Computed values

Task: estimate the scalar-relativistic CCSD(T) result for a free pair of neutral rubidium and tin atoms (ΔE = E$_{pair}$ − ΣE_atom, lowest electronic state identified) (remark: not checked against measurements).
Answer: pair potential V(r) at r = 2.6 Å 0.050 eV and pair potential V(r) at r = 2.8 Å -0.712 eV

Task: estimate the scalar-relativistic ωB97M-V result for a free pair of neutral germanium and hafnium atoms (ΔE = E$_{pair}$ − ΣE_atom, lowest electronic state identified) (remark: not checked against measurements; lacks spin-orbit coupling, which matters here).
Answer: pair potential V(r) at r = 1.6 Å 11.17 eV, pair potential V(r) at r = 1.8 Å 3.176 eV, pair potential V(r) at r = 2 Å -0.428 eV and pair potential V(r) at r = 2.2 Å -1.762 eV

Q: What does scalar-relativistic Hartree-Fock give for a free pair of neutral ruthenium and rhenium atoms (ΔE = E$_{pair}$ − ΣE_atom, lowest electronic state identified) (remark: not checked against measurements)?
A: The pair potential V(r) at r = 0.35 Å is 10954.2 eV, the pair potential V(r) at r = 0.4 Å is 7498.5 eV, the pair potential V(r) at r = 0.45 Å is 5206.6 eV, the pair potential V(r) at r = 0.5 Å is 3670.2 eV, the pair potential V(r) at r = 0.6 Å is 1967.9 eV and the pair potential V(r) at r = 0.7 Å is 1126.6 eV.

Task: estimate the scalar-relativistic Hartree-Fock result for a free pair of neutral yttrium and lutetium atoms (ΔE = E$_{pair}$ − ΣE_atom, lowest electronic state identified) (remark: not checked against measurements).
Answer: pair potential V(r) at r = 1.4 Å 44.16 eV, pair potential V(r) at r = 1.5 Å 30.54 eV, pair potential V(r) at r = 1.6 Å 21.32 eV, pair potential V(r) at r = 1.8 Å 10.42 eV, pair potential V(r) at r = 2 Å 5.258 eV and pair potential V(r) at r = 2.2 Å 2.540 eV